Relaxed structures from a DFT study of interstitial O at the threading edge (a-type) dislocation in AlN (P63mc)

They can include metastable forms and reference structures, such as a clean host or a free molecule. Learned potentials proposed many of the starting structures, and made any amorphous part.

The defect in the perfect supercell (Al336N336O, charge -2), relaxed in r2SCAN:
673
Lattice="17.088 -18.8346 0 20.1949 18.8346 0 0 0 9.9566" pbc="T T T"
Al 1.417 -0.757 0.046
Al 35.865 -0.757 0.046
O 17.083 -18.433 0.819
N 3.066 1.773 1.826
N 34.218 1.772 1.824
N 21.743 -14.351 1.873
N 15.537 -14.311 1.864
N 18.64 -14.31 1.865
N 10.873 -11.658 1.881
N 23.304 -11.656 1.881
N 13.97 -11.64 1.876
N 17.088 -11.639 1.886
N 20.206 -11.64 1.877
N 9.32 -8.969 1.884
N 12.423 -8.96 1.883
N 15.533 -8.958 1.885
N 18.644 -8.958 1.885
N 21.754 -8.959 1.883
N 24.856 -8.966 1.885
N 7.77 -6.281 1.885
N 10.874 -6.274 1.885
N 13.98 -6.272 1.886
N 17.088 -6.271 1.886
N 20.196 -6.272 1.886
N 23.304 -6.273 1.886
N 26.408 -6.278 1.886
N 29.512 -6.283 1.886
N 6.222 -3.594 1.884
N 9.324 -3.587 1.884
N 12.429 -3.585 1.886
N 15.535 -3.584 1.887
N 18.642 -3.584 1.887
N 21.749 -3.584 1.887
N 24.854 -3.586 1.886
N 27.958 -3.589 1.884
N 31.06 -3.596 1.884
N 4.681 -0.909 1.87
N 7.776 -0.897 1.878
N 10.878 -0.895 1.883
N 13.982 -0.895 1.886
N 17.088 -0.895 1.888
N 20.195 -0.896 1.888
N 23.301 -0.896 1.886
N 26.405 -0.897 1.883
N 29.506 -0.898 1.878
N 32.601 -0.911 1.869
N 6.211 1.795 1.869
N 9.322 1.795 1.88
N 12.429 1.794 1.885
N 15.535 1.794 1.887
N 18.641 1.793 1.888
N 21.748 1.793 1.887
N 24.854 1.793 1.885
N 27.961 1.794 1.88
N 31.072 1.793 1.869
N 7.767 4.486 1.878
N 10.875 4.484 1.884
N 13.981 4.482 1.887
N 17.088 4.481 1.888
N 20.195 4.481 1.888
N 23.301 4.482 1.886
N 26.408 4.483 1.883
N 29.516 4.484 1.878
N 32.629 4.482 1.873
N 9.321 7.176 1.884
N 12.427 7.172 1.886
N 15.533 7.17 1.887
N 18.641 7.169 1.887
N 21.748 7.169 1.887
N 24.856 7.17 1.885
N 27.962 7.173 1.883
N 10.873 9.864 1.886
N 13.977 9.857 1.886
N 17.085 9.855 1.887
N 20.194 9.855 1.886
N 23.304 9.855 1.886
N 26.411 9.858 1.885
N 15.526 12.537 1.884
N 18.638 12.536 1.885
N 21.752 12.537 1.884
N 24.863 12.538 1.884
N 17.066 15.204 1.879
N 20.195 15.208 1.871
N 23.322 15.205 1.879
N 1.622 -0.996 1.961
N 35.66 -0.999 1.961
Al 14.017 -15.269 2.437
Al 20.159 -15.268 2.438
Al 1.465 0.852 2.443
Al 4.628 0.887 2.436
Al 32.656 0.886 2.435
Al 35.822 0.851 2.438
Al 12.433 -12.563 2.466
Al 21.743 -12.562 2.466
Al 15.525 -12.538 2.467
Al 18.651 -12.538 2.467
Al 10.875 -9.867 2.472
Al 13.977 -9.859 2.472
Al 17.088 -9.858 2.477
Al 20.198 -9.858 2.472
Al 23.301 -9.866 2.473
Al 26.408 -9.867 2.474
Al 9.32 -7.175 2.474
Al 12.425 -7.171 2.474
Al 15.533 -7.171 2.475
Al 18.642 -7.171 2.476
Al 21.75 -7.171 2.475
Al 24.856 -7.174 2.475
Al 27.962 -7.175 2.475
Al 4.666 -4.499 2.473
Al 7.766 -4.484 2.474
Al 10.871 -4.482 2.474
Al 13.979 -4.482 2.476
Al 17.087 -4.482 2.477
Al 20.196 -4.482 2.477
Al 23.304 -4.482 2.476
Al 26.411 -4.483 2.475
Al 29.516 -4.485 2.474
Al 3.146 -1.837 2.484
Al 6.216 -1.793 2.468
Al 9.318 -1.792 2.471
Al 12.425 -1.792 2.475
Al 15.533 -1.792 2.477
Al 18.641 -1.792 2.477
Al 21.75 -1.792 2.477
Al 24.858 -1.792 2.475
Al 27.964 -1.792 2.472
Al 31.067 -1.793 2.468
Al 34.136 -1.838 2.484
Al 7.756 0.897 2.465
Al 10.869 0.898 2.472
Al 13.979 0.898 2.476
Al 17.087 0.898 2.477
Al 20.195 0.898 2.477
Al 23.304 0.898 2.475
Al 26.414 0.897 2.472
Al 29.527 0.896 2.465
Al 6.201 3.583 2.461
Al 9.314 3.587 2.47
Al 12.424 3.587 2.474
Al 15.533 3.587 2.477
Al 18.641 3.588 2.477
Al 21.75 3.588 2.476
Al 24.858 3.587 2.474
Al 27.969 3.586 2.469
Al 31.082 3.582 2.46
Al 7.763 6.276 2.47
Al 10.871 6.277 2.474
Al 13.979 6.277 2.476
Al 17.087 6.277 2.477
Al 20.195 6.277 2.477
Al 23.303 6.277 2.475
Al 26.412 6.276 2.473
Al 29.52 6.275 2.469
Al 12.426 8.966 2.475
Al 15.533 8.967 2.476
Al 18.641 8.967 2.476
Al 21.749 8.967 2.475
Al 24.857 8.966 2.475
Al 27.964 8.966 2.473
Al 13.978 11.654 2.475
Al 17.087 11.656 2.474
Al 20.195 11.658 2.473
Al 23.303 11.656 2.474
Al 26.411 11.654 2.474
Al 15.528 14.335 2.473
Al 18.637 14.345 2.466
Al 21.753 14.345 2.466
Al 20.195 17.012 2.469
N 17.09 -16.889 2.638
Al 17.088 -15.126 2.586
N 13.983 -15.23 4.337
N 20.193 -15.229 4.338
N 4.69 0.891 4.333
N 32.594 0.89 4.332
N 12.422 -12.546 4.366
N 15.514 -12.507 4.367
N 18.663 -12.506 4.367
N 21.754 -12.545 4.366
N 10.872 -9.861 4.372
N 23.305 -9.859 4.373
N 26.409 -9.865 4.374
N 13.973 -9.844 4.372
N 17.088 -9.847 4.375
N 20.203 -9.843 4.372
N 9.322 -7.174 4.374
N 12.425 -7.165 4.374
N 15.534 -7.164 4.375
N 18.643 -7.164 4.375
N 21.752 -7.164 4.375
N 24.856 -7.172 4.375
N 27.96 -7.177 4.375
N 4.674 -4.505 4.374
N 7.773 -4.488 4.373
N 10.876 -4.481 4.374
N 13.981 -4.479 4.375
N 17.088 -4.478 4.376
N 20.195 -4.478 4.376
N 23.302 -4.48 4.376
N 26.406 -4.484 4.375
N 29.509 -4.489 4.374
N 3.153 -1.84 4.376
N 6.228 -1.799 4.369
N 9.327 -1.793 4.372
N 12.43 -1.791 4.375
N 15.535 -1.791 4.376
N 18.642 -1.791 4.377
N 21.748 -1.791 4.376
N 24.853 -1.792 4.375
N 27.956 -1.795 4.372
N 31.055 -1.8 4.369
N 34.13 -1.841 4.376
N 1.637 0.837 4.404
N 35.647 0.837 4.402
N 7.779 0.897 4.364
N 10.879 0.898 4.372
N 13.983 0.898 4.375
N 17.088 0.898 4.377
N 20.194 0.898 4.377
N 23.3 0.897 4.375
N 26.404 0.897 4.372
N 29.504 0.895 4.364
N 6.219 3.591 4.361
N 9.324 3.589 4.37
N 12.429 3.588 4.374
N 15.535 3.587 4.376
N 18.641 3.586 4.377
N 21.747 3.586 4.376
N 24.854 3.587 4.374
N 27.959 3.588 4.369
N 31.064 3.59 4.36
N 7.771 6.282 4.37
N 10.875 6.278 4.373
N 13.98 6.276 4.376
N 17.087 6.274 4.377
N 20.194 6.274 4.377
N 23.301 6.275 4.375
N 26.408 6.276 4.373
N 29.513 6.279 4.369
N 12.425 8.965 4.375
N 15.532 8.962 4.376
N 18.64 8.961 4.376
N 21.749 8.962 4.375
N 24.857 8.963 4.375
N 27.963 8.966 4.373
N 13.974 11.649 4.375
N 17.083 11.647 4.375
N 20.195 11.648 4.374
N 23.306 11.648 4.374
N 26.414 11.651 4.375
N 15.52 14.329 4.374
N 18.632 14.331 4.369
N 21.757 14.331 4.369
N 20.195 17.001 4.361
N 17.088 -15.049 4.488
Al 17.088 -16.998 4.642
Al 21.743 -14.352 4.943
Al 1.57 -0.935 4.92
Al 35.713 -0.935 4.919
Al 3.127 1.791 4.911
Al 6.213 1.791 4.944
Al 31.07 1.79 4.944
Al 34.157 1.791 4.909
Al 32.628 4.482 4.942
Al 15.507 -14.3 4.989
Al 18.669 -14.3 4.989
Al 10.874 -11.659 4.958
Al 17.088 -11.655 4.958
Al 23.302 -11.659 4.959
Al 13.97 -11.64 4.961
Al 20.206 -11.64 4.962
Al 9.32 -8.968 4.963
Al 12.422 -8.961 4.963
Al 15.533 -8.964 4.963
Al 18.643 -8.963 4.963
Al 21.753 -8.96 4.963
Al 24.856 -8.967 4.963
Al 7.766 -6.278 4.963
Al 10.871 -6.274 4.964
Al 13.979 -6.274 4.964
Al 17.087 -6.275 4.965
Al 20.196 -6.274 4.965
Al 23.305 -6.274 4.965
Al 26.41 -6.277 4.964
Al 29.517 -6.278 4.964
Al 6.211 -3.587 4.961
Al 9.317 -3.585 4.963
Al 12.425 -3.585 4.964
Al 15.533 -3.585 4.965
Al 18.641 -3.585 4.966
Al 21.75 -3.585 4.965
Al 24.858 -3.585 4.965
Al 27.965 -3.587 4.963
Al 31.072 -3.588 4.961
Al 4.658 -0.898 4.956
Al 7.764 -0.896 4.958
Al 10.871 -0.896 4.962
Al 13.979 -0.896 4.965
Al 17.087 -0.896 4.966
Al 20.195 -0.896 4.966
Al 23.303 -0.896 4.965
Al 26.411 -0.896 4.962
Al 29.518 -0.897 4.958
Al 32.625 -0.898 4.955
Al 9.319 1.794 4.958
Al 12.426 1.794 4.963
Al 15.534 1.794 4.966
Al 18.641 1.794 4.966
Al 21.749 1.794 4.966
Al 24.857 1.794 4.963
Al 27.964 1.793 4.958
Al 7.763 4.484 4.956
Al 10.871 4.484 4.962
Al 13.979 4.484 4.965
Al 17.087 4.484 4.966
Al 20.195 4.484 4.966
Al 23.303 4.484 4.965
Al 26.412 4.483 4.962
Al 29.52 4.483 4.956
Al 9.319 7.175 4.962
Al 12.426 7.174 4.965
Al 15.534 7.174 4.966
Al 18.641 7.174 4.966
Al 21.749 7.174 4.965
Al 24.857 7.173 4.964
Al 27.964 7.173 4.962
Al 10.874 9.866 4.964
Al 13.98 9.863 4.966
Al 17.087 9.863 4.965
Al 20.195 9.864 4.965
Al 23.303 9.863 4.965
Al 26.41 9.863 4.964
Al 15.532 12.55 4.966
Al 18.64 12.553 4.962
Al 21.749 12.553 4.962
Al 24.858 12.55 4.966
Al 17.08 15.232 4.973
Al 20.195 15.234 4.957
Al 23.309 15.233 4.973
N 17.088 -17.027 6.738
N 21.764 -14.334 6.844
N 1.555 -0.938 6.802
N 35.727 -0.939 6.801
N 3.172 1.833 6.784
N 6.232 1.798 6.845
N 31.05 1.797 6.844
N 34.11 1.832 6.782
N 32.607 4.5 6.844
N 20.195 15.218 6.849
N 15.504 -14.322 6.878
N 18.672 -14.322 6.878
N 10.868 -11.652 6.858
N 23.308 -11.65 6.859
N 13.973 -11.643 6.862
N 17.088 -11.65 6.86
N 20.203 -11.642 6.863
N 9.318 -8.966 6.863
N 12.423 -8.96 6.863
N 15.533 -8.96 6.863
N 18.643 -8.96 6.863
N 21.753 -8.959 6.863
N 24.858 -8.964 6.863
N 7.768 -6.278 6.863
N 10.873 -6.274 6.864
N 13.98 -6.273 6.864
N 17.088 -6.272 6.865
N 20.196 -6.272 6.865
N 23.304 -6.273 6.865
N 26.409 -6.277 6.864
N 29.514 -6.28 6.864
N 6.215 -3.589 6.861
N 9.322 -3.586 6.862
N 12.428 -3.585 6.864
N 15.535 -3.584 6.865
N 18.642 -3.584 6.866
N 21.749 -3.585 6.865
N 24.855 -3.586 6.864
N 27.96 -3.588 6.863
N 31.067 -3.591 6.861
N 4.66 -0.895 6.857
N 7.77 -0.897 6.859
N 10.876 -0.896 6.862
N 13.982 -0.896 6.865
N 17.088 -0.895 6.866
N 20.195 -0.896 6.866
N 23.301 -0.896 6.865
N 26.406 -0.897 6.862
N 29.512 -0.898 6.858
N 32.622 -0.896 6.856
N 9.329 1.796 6.858
N 12.431 1.794 6.863
N 15.536 1.794 6.865
N 18.641 1.793 6.866
N 21.747 1.793 6.865
N 24.852 1.793 6.863
N 27.954 1.794 6.858
N 7.775 4.49 6.856
N 10.877 4.485 6.862
N 13.982 4.483 6.865
N 17.088 4.482 6.866
N 20.194 4.482 6.866
N 23.3 4.482 6.864
N 26.405 4.484 6.861
N 29.508 4.488 6.855
N 9.324 7.178 6.862
N 12.428 7.174 6.864
N 15.534 7.171 6.865
N 18.641 7.17 6.866
N 21.748 7.17 6.865
N 24.854 7.172 6.864
N 27.96 7.176 6.861
N 10.874 9.866 6.864
N 13.979 9.861 6.865
N 17.086 9.858 6.865
N 20.194 9.857 6.864
N 23.303 9.858 6.864
N 26.409 9.863 6.864
N 15.531 12.549 6.866
N 18.639 12.542 6.862
N 21.75 12.543 6.862
N 24.858 12.55 6.865
N 17.084 15.236 6.871
N 23.305 15.237 6.871
Al 1.583 0.899 7.246
Al 35.699 0.898 7.244
Al 17.088 -15.262 7.357
Al 13.968 -15.249 7.436
Al 20.208 -15.248 7.436
Al 12.426 -12.555 7.445
Al 21.75 -12.555 7.445
Al 6.201 -1.789 7.448
Al 31.082 -1.79 7.448
Al 4.661 0.903 7.432
Al 7.766 0.898 7.445
Al 29.517 0.897 7.444
Al 32.622 0.902 7.432
Al 6.213 3.587 7.437
Al 9.319 3.587 7.448
Al 27.964 3.587 7.448
Al 31.07 3.587 7.437
Al 7.766 6.279 7.448
Al 29.517 6.278 7.448
Al 20.195 17.038 7.429
Al 15.531 -12.549 7.459
Al 18.645 -12.549 7.459
Al 10.872 -9.864 7.451
Al 13.978 -9.86 7.452
Al 17.088 -9.865 7.451
Al 20.197 -9.86 7.453
Al 23.303 -9.863 7.451
Al 26.409 -9.865 7.452
Al 9.318 -7.173 7.453
Al 12.425 -7.171 7.453
Al 15.533 -7.173 7.454
Al 18.641 -7.173 7.454
Al 21.75 -7.171 7.454
Al 24.857 -7.173 7.454
Al 27.964 -7.174 7.454
Al 4.654 -4.481 7.457
Al 7.761 -4.481 7.452
Al 10.87 -4.481 7.453
Al 13.979 -4.482 7.454
Al 17.087 -4.482 7.455
Al 20.195 -4.482 7.455
Al 23.304 -4.482 7.454
Al 26.412 -4.482 7.453
Al 29.521 -4.482 7.452
Al 3.079 -1.781 7.472
Al 9.314 -1.792 7.451
Al 12.424 -1.792 7.453
Al 15.533 -1.792 7.455
Al 18.641 -1.792 7.455
Al 21.75 -1.792 7.455
Al 24.858 -1.792 7.453
Al 27.968 -1.793 7.451
Al 34.203 -1.781 7.472
Al 10.872 0.897 7.451
Al 13.98 0.898 7.454
Al 17.087 0.898 7.455
Al 20.195 0.898 7.455
Al 23.303 0.898 7.454
Al 26.41 0.897 7.451
Al 12.426 3.587 7.453
Al 15.534 3.588 7.455
Al 18.641 3.588 7.455
Al 21.749 3.588 7.455
Al 24.857 3.587 7.452
Al 10.873 6.278 7.452
Al 13.98 6.278 7.454
Al 17.088 6.278 7.455
Al 20.195 6.278 7.455
Al 23.303 6.278 7.454
Al 26.41 6.277 7.452
Al 12.427 8.969 7.454
Al 15.534 8.968 7.455
Al 18.642 8.969 7.455
Al 21.749 8.969 7.454
Al 24.856 8.968 7.454
Al 27.962 8.969 7.452
Al 13.983 11.66 7.455
Al 17.089 11.659 7.454
Al 20.195 11.66 7.453
Al 23.301 11.659 7.454
Al 26.407 11.661 7.454
Al 15.54 14.353 7.457
Al 18.644 14.35 7.454
Al 21.746 14.35 7.453
N 1.688 0.93 9.093
N 35.593 0.929 9.091
N 17.088 -15.289 9.312
N 13.964 -15.227 9.333
N 20.211 -15.227 9.334
N 12.423 -12.547 9.345
N 21.754 -12.546 9.345
N 6.213 -1.795 9.346
N 9.322 -1.793 9.35
N 31.07 -1.796 9.346
N 4.691 0.901 9.33
N 7.779 0.898 9.344
N 29.504 0.897 9.344
N 32.591 0.9 9.329
N 6.222 3.594 9.338
N 9.325 3.59 9.348
N 27.958 3.588 9.348
N 31.061 3.593 9.338
N 7.77 6.283 9.348
N 29.513 6.281 9.348
N 18.638 14.334 9.349
N 21.751 14.335 9.349
N 20.195 17.003 9.304
N 15.538 -12.551 9.353
N 18.638 -12.551 9.353
N 10.872 -9.861 9.351
N 13.98 -9.858 9.351
N 17.088 -9.857 9.351
N 20.196 -9.857 9.351
N 23.304 -9.86 9.351
N 26.409 -9.864 9.352
N 9.321 -7.173 9.352
N 12.427 -7.17 9.353
N 15.534 -7.168 9.353
N 18.642 -7.168 9.354
N 21.749 -7.169 9.353
N 24.856 -7.172 9.353
N 27.961 -7.176 9.353
N 4.659 -4.484 9.353
N 7.768 -4.485 9.352
N 10.874 -4.482 9.353
N 13.981 -4.48 9.354
N 17.088 -4.48 9.354
N 20.195 -4.48 9.355
N 23.302 -4.481 9.354
N 26.408 -4.484 9.353
N 29.514 -4.486 9.352
N 3.071 -1.771 9.365
N 12.429 -1.792 9.353
N 15.535 -1.791 9.355
N 18.641 -1.791 9.355
N 21.748 -1.792 9.355
N 24.854 -1.793 9.353
N 27.96 -1.795 9.35
N 34.211 -1.772 9.364
N 10.879 0.898 9.351
N 13.983 0.898 9.354
N 17.088 0.898 9.355
N 20.194 0.897 9.355
N 23.3 0.897 9.354
N 26.404 0.897 9.351
N 12.429 3.588 9.353
N 15.535 3.587 9.355
N 18.641 3.586 9.355
N 21.747 3.586 9.355
N 24.853 3.587 9.352
N 10.875 6.279 9.352
N 13.981 6.276 9.354
N 17.087 6.275 9.355
N 20.194 6.274 9.355
N 23.301 6.275 9.354
N 26.408 6.277 9.351
N 12.427 8.967 9.354
N 15.533 8.964 9.354
N 18.64 8.963 9.354
N 21.749 8.963 9.354
N 24.856 8.964 9.353
N 27.962 8.969 9.352
N 20.195 11.65 9.352
N 13.979 11.656 9.354
N 17.085 11.65 9.353
N 23.304 11.651 9.352
N 26.41 11.657 9.353
N 15.535 14.349 9.353
Al 17.087 -17.178 9.558
Al 15.549 -14.378 9.921
Al 18.626 -14.378 9.922
Al 21.747 -14.349 9.932
Al 10.875 -11.659 9.937
Al 13.983 -11.663 9.936
Al 17.088 -11.662 9.944
Al 20.192 -11.663 9.936
Al 23.3 -11.659 9.938
Al 9.32 -8.967 9.941
Al 12.427 -8.967 9.94
Al 15.534 -8.968 9.941
Al 18.641 -8.968 9.941
Al 21.748 -8.967 9.941
Al 24.856 -8.967 9.942
Al 7.763 -6.275 9.941
Al 10.871 -6.276 9.942
Al 13.979 -6.276 9.943
Al 17.087 -6.277 9.943
Al 20.195 -6.277 9.943
Al 23.303 -6.276 9.943
Al 26.411 -6.277 9.942
Al 29.519 -6.276 9.942
Al 6.203 -3.582 9.939
Al 9.315 -3.585 9.94
Al 12.424 -3.586 9.942
Al 15.533 -3.586 9.944
Al 18.641 -3.586 9.944
Al 21.75 -3.586 9.944
Al 24.858 -3.586 9.943
Al 27.968 -3.586 9.941
Al 31.079 -3.583 9.939
Al 4.628 -0.896 9.926
Al 7.756 -0.896 9.934
Al 10.869 -0.896 9.94
Al 13.979 -0.896 9.943
Al 17.087 -0.896 9.944
Al 20.195 -0.896 9.944
Al 23.304 -0.896 9.943
Al 26.414 -0.896 9.94
Al 29.527 -0.896 9.934
Al 32.655 -0.897 9.925
Al 3.108 1.792 9.871
Al 6.215 1.794 9.928
Al 9.319 1.794 9.938
Al 12.426 1.794 9.942
Al 15.533 1.794 9.944
Al 18.641 1.794 9.945
Al 21.749 1.794 9.944
Al 24.857 1.794 9.942
Al 27.964 1.793 9.937
Al 31.068 1.794 9.928
Al 34.174 1.791 9.87
Al 7.764 4.484 9.935
Al 10.872 4.484 9.94
Al 13.979 4.484 9.943
Al 17.087 4.484 9.944
Al 20.195 4.484 9.944
Al 23.303 4.484 9.943
Al 26.411 4.484 9.94
Al 29.519 4.484 9.934
Al 32.624 4.485 9.931
Al 9.319 7.175 9.94
Al 12.426 7.175 9.943
Al 15.534 7.175 9.944
Al 18.641 7.175 9.944
Al 21.749 7.175 9.944
Al 24.857 7.174 9.942
Al 27.964 7.175 9.94
Al 10.875 9.867 9.942
Al 13.982 9.867 9.943
Al 17.088 9.866 9.943
Al 20.195 9.866 9.943
Al 23.302 9.866 9.943
Al 26.408 9.867 9.942
Al 15.539 12.563 9.941
Al 18.642 12.559 9.942
Al 21.748 12.559 9.942
Al 24.851 12.563 9.941
Al 17.107 15.278 9.937
Al 20.195 15.258 9.925
Al 23.283 15.278 9.937
